Simulation summary

hexagonal Ru(0001) with a cubic NbC(100) overlayer
functional: r2SCAN+rVV10
work of separation: 3.68 J/m²
shortest distance across: 2.16 Å
contact potential: -1.40 eV

film of cubic ZnSe(110) on orthorhombic La2TiO5(001)
functional: r2SCAN+rVV10 with HSE06 band edges
valence offset (film less substrate): 1.85 eV
conduction offset (film less substrate): -0.908 eV

cubic Si(110) with an orthorhombic Ge2ON2(110) overlayer
functional: r2SCAN+rVV10
work of separation: 2.22 J/m²
shortest distance across: 1.73 Å
interface dipole: -0.143 eV

film of trigonal HfSe2(0001) on cubic Si(111), fit 2
functional: r2SCAN+rVV10 with HSE06 band edges
valence offset (film less substrate): -0.128 eV
conduction offset (film less substrate): -0.245 eV